Relaxed structures from a DFT study of a single Al adatom at an A step (with a square microfacet), with Sb in every second site of its edge, of Al(111)

They can include metastable forms and reference structures, such as a clean host or a free molecule. Learned potentials proposed many of the starting structures, and made any amorphous part.

A clean slab (Al78Sb2), relaxed in r2SCAN+rVV10 with the first 40 atoms held:
80
Lattice="11.284 0 0 0 11.6313 0 0 0 24.7" pbc="T T F"
Al 0 1.368 2
Al 2.821 1.368 2
Al 5.642 1.368 2
Al 8.463 1.368 2
Al 1.411 10.605 2.484
Al 4.231 10.605 2.484
Al 7.053 10.605 2.484
Al 9.874 10.605 2.484
Al 0 8.21 2.968
Al 2.821 8.21 2.968
Al 5.642 8.21 2.968
Al 8.463 8.21 2.968
Al 1.411 5.816 3.451
Al 4.231 5.816 3.451
Al 7.053 5.816 3.451
Al 9.874 5.816 3.451
Al 0 3.421 3.935
Al 2.821 3.421 3.935
Al 5.642 3.421 3.935
Al 8.463 3.421 3.935
Al 1.411 1.026 4.419
Al 4.231 1.026 4.419
Al 7.053 1.026 4.419
Al 9.874 1.026 4.419
Al 0 10.263 4.903
Al 2.821 10.263 4.903
Al 5.642 10.263 4.903
Al 8.463 10.263 4.903
Al 1.411 7.868 5.387
Al 4.231 7.868 5.387
Al 7.053 7.868 5.387
Al 9.874 7.868 5.387
Al 0 5.473 5.87
Al 2.821 5.473 5.87
Al 5.642 5.473 5.87
Al 8.463 5.473 5.87
Al 1.411 3.079 6.354
Al 4.231 3.079 6.354
Al 7.053 3.079 6.354
Al 9.874 3.079 6.354
Al 2.826 0.691 6.871
Al 5.637 0.691 6.871
Al 8.468 0.691 6.871
Al 11.279 0.691 6.871
Al 1.411 9.94 7.334
Al 4.231 9.944 7.329
Al 7.053 9.94 7.334
Al 9.874 9.944 7.329
Al 2.825 7.541 7.8
Al 5.638 7.541 7.8
Al 8.467 7.541 7.8
Al 11.28 7.541 7.8
Al 1.411 5.146 8.245
Al 7.053 5.146 8.245
Al 4.231 5.134 8.264
Al 9.874 5.134 8.264
Al 2.826 2.744 8.755
Al 5.637 2.744 8.755
Al 8.468 2.744 8.755
Al 11.279 2.744 8.755
Al 1.411 0.33 9.394
Al 7.053 0.33 9.394
Al 4.231 0.353 9.408
Al 9.874 0.353 9.408
Al 2.828 9.581 9.79
Al 5.635 9.581 9.79
Al 8.47 9.581 9.79
Al 11.277 9.581 9.79
Al 1.411 7.229 10.235
Al 7.053 7.229 10.235
Al 4.231 7.203 10.257
Al 9.874 7.203 10.257
Al 0.027 4.856 10.658
Al 2.794 4.856 10.658
Al 5.669 4.856 10.658
Al 8.436 4.856 10.658
Al 1.411 2.479 11.139
Al 7.053 2.479 11.139
Sb 4.231 2.478 11.575
Sb 9.874 2.478 11.575

A clean slab (Al78Sb2), relaxed in PBEsol with the first 40 atoms held:
80
Lattice="11.3542 0 0 0 11.7036 0 0 0 24.8536" pbc="T T F"
Al 0 1.377 2.012
Al 2.839 1.377 2.012
Al 5.677 1.377 2.012
Al 8.516 1.377 2.012
Al 1.419 10.671 2.499
Al 4.258 10.671 2.499
Al 7.096 10.671 2.499
Al 9.935 10.671 2.499
Al 0 8.261 2.986
Al 2.839 8.261 2.986
Al 5.677 8.261 2.986
Al 8.516 8.261 2.986
Al 1.419 5.852 3.473
Al 4.258 5.852 3.473
Al 7.096 5.852 3.473
Al 9.935 5.852 3.473
Al 0 3.442 3.96
Al 2.839 3.442 3.96
Al 5.677 3.442 3.96
Al 8.516 3.442 3.96
Al 1.419 1.033 4.447
Al 4.258 1.033 4.447
Al 7.096 1.033 4.447
Al 9.935 1.033 4.447
Al 0 10.327 4.933
Al 2.839 10.327 4.933
Al 5.677 10.327 4.933
Al 8.516 10.327 4.933
Al 1.419 7.917 5.42
Al 4.258 7.917 5.42
Al 7.096 7.917 5.42
Al 9.935 7.917 5.42
Al 0 5.508 5.907
Al 2.839 5.508 5.907
Al 5.677 5.508 5.907
Al 8.516 5.508 5.907
Al 1.419 3.098 6.394
Al 4.258 3.098 6.394
Al 7.096 3.098 6.394
Al 9.935 3.098 6.394
Al 2.842 0.692 6.914
Al 5.673 0.692 6.914
Al 8.519 0.692 6.914
Al 11.35 0.692 6.914
Al 1.419 10.001 7.371
Al 4.258 9.999 7.364
Al 7.096 10.001 7.371
Al 9.935 9.999 7.364
Al 2.842 7.577 7.837
Al 5.674 7.577 7.837
Al 8.519 7.577 7.837
Al 11.351 7.577 7.837
Al 1.419 5.164 8.295
Al 4.258 5.15 8.311
Al 7.096 5.164 8.295
Al 9.935 5.15 8.311
Al -0.001 2.745 8.804
Al 2.839 2.745 8.804
Al 5.676 2.745 8.804
Al 8.516 2.745 8.804
Al 1.419 0.314 9.454
Al 4.258 0.329 9.464
Al 7.096 0.314 9.454
Al 9.935 0.329 9.464
Al 2.844 9.621 9.823
Al 5.671 9.621 9.823
Al 8.521 9.621 9.823
Al 11.349 9.621 9.823
Al 4.258 7.228 10.303
Al 9.935 7.228 10.303
Al 1.419 7.255 10.279
Al 7.096 7.255 10.279
Al 0.026 4.867 10.717
Al 2.813 4.867 10.717
Al 5.703 4.867 10.717
Al 8.49 4.867 10.717
Al 1.419 2.47 11.202
Al 7.096 2.47 11.202
Sb 4.258 2.433 11.562
Sb 9.935 2.433 11.562

A clean slab (Al78Sb2), relaxed in RPBE with the first 40 atoms held:
80
Lattice="11.4993 0 0 0 11.8532 0 0 0 25.1713" pbc="T T F"
Al 0 1.395 2.038
Al 2.875 1.395 2.038
Al 5.75 1.395 2.038
Al 8.625 1.395 2.038
Al 1.437 10.807 2.531
Al 4.312 10.807 2.531
Al 7.187 10.807 2.531
Al 10.062 10.807 2.531
Al 0 8.367 3.024
Al 2.875 8.367 3.024
Al 5.75 8.367 3.024
Al 8.625 8.367 3.024
Al 1.437 5.927 3.517
Al 4.312 5.927 3.517
Al 7.187 5.927 3.517
Al 10.062 5.927 3.517
Al 0 3.486 4.01
Al 2.875 3.486 4.01
Al 5.75 3.486 4.01
Al 8.625 3.486 4.01
Al 1.437 1.046 4.503
Al 4.312 1.046 4.503
Al 7.187 1.046 4.503
Al 10.062 1.046 4.503
Al 0 10.459 4.996
Al 2.875 10.459 4.996
Al 5.75 10.459 4.996
Al 8.625 10.459 4.996
Al 1.437 8.018 5.489
Al 4.312 8.018 5.489
Al 7.187 8.018 5.489
Al 10.062 8.018 5.489
Al 0 5.578 5.982
Al 2.875 5.578 5.982
Al 5.75 5.578 5.982
Al 8.625 5.578 5.982
Al 1.437 3.138 6.475
Al 4.312 3.138 6.475
Al 7.187 3.138 6.475
Al 10.062 3.138 6.475
Al 2.88 0.699 6.997
Al 5.744 0.699 6.997
Al 8.63 0.699 6.997
Al 11.494 0.699 6.997
Al 1.437 10.127 7.459
Al 4.312 10.131 7.453
Al 7.187 10.127 7.459
Al 10.062 10.131 7.453
Al 2.878 7.667 7.929
Al 5.746 7.667 7.929
Al 8.628 7.667 7.929
Al 11.496 7.667 7.929
Al 1.437 5.223 8.391
Al 4.312 5.205 8.412
Al 7.187 5.223 8.391
Al 10.062 5.205 8.412
Al 2.882 2.769 8.916
Al 5.742 2.769 8.916
Al 8.632 2.769 8.916
Al 11.492 2.769 8.916
Al 1.437 0.308 9.572
Al 4.312 0.347 9.608
Al 7.187 0.308 9.572
Al 10.062 0.347 9.608
Al 2.883 9.736 9.934
Al 5.742 9.736 9.934
Al 8.632 9.736 9.934
Al 11.492 9.736 9.934
Al 1.437 7.335 10.397
Al 4.312 7.305 10.421
Al 7.187 7.335 10.397
Al 10.062 7.305 10.421
Al 0.028 4.913 10.841
Al 2.847 4.913 10.841
Al 5.778 4.913 10.841
Al 8.597 4.913 10.841
Al 1.437 2.49 11.336
Al 7.187 2.49 11.336
Sb 4.312 2.486 11.795
Sb 10.062 2.486 11.795
